Calculated properties

We ran HSE12s on GaPtPdTi (space group F-43m, cubic) (with the lattice vectors of TiPdNiGa) (remark: without LO-TO splitting) and found that its top zone-centre optical mode is 264 cm^-1.
We ran PBEsol+U on TiMg2Se4 (space group Fd-3m, cubic) (under 1.5 GPa) (remark: without LO-TO splitting) and found that its top zone-centre optical mode is 328 cm^-1.
We ran r2SCAN on TaAg3SSe3 (space group R3m, rhombohedral) (remark: without LO-TO splitting) and found that its top zone-centre optical mode is 384 cm^-1.
When Al2GaN3 (space group Immm, orthorhombic) (under 4 GPa) is calculated with r2SCAN (remark: without LO-TO splitting), the top zone-centre optical mode is 687 cm^-1.
When Pd2GeSb (space group Pmc21) is calculated with PET-OMAD-S (machine-learned potential) (remark: without LO-TO splitting), the top zone-centre optical mode is 208 cm^-1.
When Ag2SrSe2 (space group P-3m1, trigonal) is calculated with PBEsol (remark: without LO-TO splitting), the top zone-centre optical mode is 167 cm^-1.
We ran PBEsol on CaRbCsCl4 (space group I4mm, tetragonal) (biaxial ε∥ = +2.4%, (001) plane) (remark: without LO-TO splitting) and found that its top zone-centre optical mode is 251 cm^-1.
We ran PBEsol on In2SnSTe2 (space group P3m1) (remark: without LO-TO splitting) and found that its top zone-centre optical mode is 161 cm^-1.